chalcopyrite BeSiAs2 / r2SCAN meta-GGA / total magnetic moment per atom 0.0 μ_B/atom
monoclinic Be2GeSi5As4 (Cm) / r2SCAN meta-GGA / density ρ 3.75 g/cm³ / formation energy with respect to competing phases 25 meV atom⁻¹ / cohesion energy 4.03 eV atom⁻¹
Nb3Sb2 (I4/mmm) / r2SCAN meta-GGA / density ρ 8.28 g/cm³ / formation energy with respect to competing phases 152 meV atom⁻¹ / cohesion energy 5.09 eV atom⁻¹ / density of states at the Fermi level 0.49 per eV per atom
scheelite-type gadolinium vanadate / HSE06 hybrid DFT / calculated band gap 4.5 eV